Calculations on Hf₃Si₂ (P4/mbm, no. 127) (+0.5% biaxial strain in the (001) plane) with PET-OMat-S (machine-learned potential) (remark: without LO-TO splitting) yield a highest optical phonon frequency at Γ of 396 cm⁻¹. With MACE-MPA-0 (machine-learned potential), we obtain for TiAg₂CaS₄ (I4̄, no. 82) (remark: without LO-TO splitting) a highest optical phonon frequency at Γ of 381 cm⁻¹. With PET-OMat-S (machine-learned potential), we obtain for SnCuScS₃ (Ama2, no. 40) (remark: without LO-TO splitting) a highest optical phonon frequency at Γ of 289 cm⁻¹. With r2SCAN, we obtain for GaIn₂Sc₃N₆ (P3m1, no. 156) (+2.25% shear strain between [1-100] and [0001]) (remark: without LO-TO splitting) a highest optical phonon frequency at Γ of 682 cm⁻¹.